DFT results

We ran r²SCAN+rVV10 on Mn2Co3Al (Cmmm) (+2.25% biaxial strain in the (100) plane, other dimensions held) and found that its near-Fermi-level density of states (DOS, window half-width ≈ 0.2 eV) is 0.501 states/eV per atom, its spin polarisation near the Fermi level is 38.82 %, its largest on-site spin moment is 3.088 μ_B, its strain energy is 16.96 meV per atom and its average in-plane stress (tensile positive) is 9.827 GPa.
We ran HSE06 on Ta2AlC MAX phase (P63/mmc) (-1% biaxial strain parallel to (11-20)) and found that its near-Fermi-level density of states (DOS, window half-width ≈ 0.2 eV) is 0.278 states/eV per atom, its strain energy is 3.824 meV per atom and its average in-plane stress (tensile positive) is -4.173 GPa.
We ran OFR2 on PdNi5 (P-6m2) and found that its near-Fermi-level density of states (DOS, window half-width ≈ 0.2 eV) is 1.931 states/eV per atom, its spin polarisation near the Fermi level is -81.65 % and its largest on-site spin moment is 0.732 μ_B.
We ran optB88-vdW on CuAuSn (I4/mmm) (+1.5% uniaxial strain along [110]) and found that its near-Fermi-level density of states (DOS, window half-width ≈ 0.2 eV) is 0.326 states/eV per atom, its strain energy is 0.889 meV per atom and its uniaxial stress (tension positive) is 0.853 GPa.
When SrLaPt2Zn2 (P-3m1) is calculated with BLYP (remark: doubtful), the near-Fermi-level density of states (DOS, window half-width ≈ 0.2 eV) is 0.632 states/eV per atom.
When Ag (Fm-3m) (+3% biaxial strain in the (111) plane) is calculated with SCAN+rVV10, the near-Fermi-level density of states (DOS, window half-width ≈ 0.2 eV) is 0.261 states/eV per atom, the average vF is 14.62 10⁵ m/s, the Drude plasma energy ħω_p averaged over directions is 9.162 eV, the intraband plasma energy for polarisation parallel to the basal plane is 9.093 eV, the c-axis Drude plasma frequency is 9.300 eV and the ρ0λ averaged over transport directions is 8.733 10⁻¹⁶ Ω m². In experiments on unstrained Ag (Fm-3m), the plasma energy is 9 eV.
When zinc-blende InBi is calculated with TM, the near-Fermi-level density of states (DOS, window half-width ≈ 0.2 eV) is 0.074 states/eV per atom.
When TiReS3Se (P3m1) is calculated with HSE06+D3(BJ), the near-Fermi-level density of states (DOS, window half-width ≈ 0.2 eV) is 0.341 states/eV per atom, the spin polarisation near the Fermi level is 83.33 % and the largest on-site spin moment is 0.583 μ_B.
We ran PBEsol on YAu2Cd (Fm-3m) and found that its near-Fermi-level density of states (DOS, window half-width ≈ 0.2 eV) is 0.515 states/eV per atom and its average vF is 7.413 10⁵ m/s.
We ran HSE06 on V3W (Fm-3m) and found that its near-Fermi-level density of states (DOS, window half-width ≈ 0.2 eV) is 1.062 states/eV per atom and its average vF is 5.566 10⁵ m/s.
When BaCaIrGa (R3m) is calculated with WC, the near-Fermi-level density of states (DOS, window half-width ≈ 0.2 eV) is 0.813 states/eV per atom.
When ScTiCuGa (P4mm) is calculated with LAK, the near-Fermi-level density of states (DOS, window half-width ≈ 0.2 eV) is 0.856 states/eV per atom and the average vF is 1.909 10⁵ m/s.
When fluorite-type PtIn2 (sheared by +3% between the [110] and [001] axes) is calculated with r2SCAN, the near-Fermi-level density of states (DOS, window half-width ≈ 0.2 eV) is 0.364 states/eV per atom, the average vF is 11.82 10⁵ m/s, the strain energy is 1.927 meV per atom and the shear stress component is 0.906 GPa.
When Ba2NiZn (R3m) is calculated with HSE06, the near-Fermi-level density of states (DOS, window half-width ≈ 0.2 eV) is 0.632 states/eV per atom and the average vF is 3.615 10⁵ m/s.
When Ta2MoN3 (R32) (+2% uniaxial strain along [0001], other dimensions held) is calculated with PBEsol, the near-Fermi-level density of states (DOS, window half-width ≈ 0.2 eV) is 0.397 states/eV per atom, the strain energy is 9.941 meV per atom and the uniaxial stress (tension positive) is 15.10 GPa.
When V3W5 (Im-3m) is calculated with rMS-RPBEl, the near-Fermi-level density of states (DOS, window half-width ≈ 0.2 eV) is 0.544 states/eV per atom.
We ran PBEsol on LuCuSn (P63mc) and found that its near-Fermi-level density of states (DOS, window half-width ≈ 0.2 eV) is 0.154 states/eV per atom, its Drude plasma energy ħω_p averaged over directions is 2.543 eV, its intraband plasma energy for polarisation parallel to the basal plane is 2.885 eV, its c-axis Drude plasma frequency is 1.661 eV, its ρ0λ averaged over transport directions is 48.12 10⁻¹⁶ Ω m² and its ab-plane ρ × λ is 38.52 10⁻¹⁶ Ω m².
When WAl2 (Cmcm) is calculated with LDA, the near-Fermi-level density of states (DOS, window half-width ≈ 0.2 eV) is 0.269 states/eV per atom.
We ran AM05 on FeS (P63/mmc) and found that its near-Fermi-level density of states (DOS, window half-width ≈ 0.2 eV) is 1.061 states/eV per atom.
When HfTiPdCu (P4mm) is calculated with optB88-vdW, the near-Fermi-level density of states (DOS, window half-width ≈ 0.2 eV) is 0.540 states/eV per atom and the average vF is 3.815 10⁵ m/s.
When SrCo3Ga2 (P6/mmm) is calculated with r2SCAN, the near-Fermi-level density of states (DOS, window half-width ≈ 0.2 eV) is 0.561 states/eV per atom, the spin polarisation near the Fermi level is -40.13 % and the largest on-site spin moment is 1.473 μ_B.
When CsF2 (I4/mmm) is calculated with r2SCAN, the near-Fermi-level density of states (DOS, window half-width ≈ 0.2 eV) is 0.595 states/eV per atom and the average vF is 3.924 10⁵ m/s.
When BaNi2P2 (I4/mmm) is calculated with PBEsol+SOC, the near-Fermi-level density of states (DOS, window half-width ≈ 0.2 eV) is 0.729 states/eV per atom.
We ran BLYP on PtNi2Si4 (R-3m) (under 9 GPa pressure) and found that its near-Fermi-level density of states (DOS, window half-width ≈ 0.2 eV) is 0.282 states/eV per atom.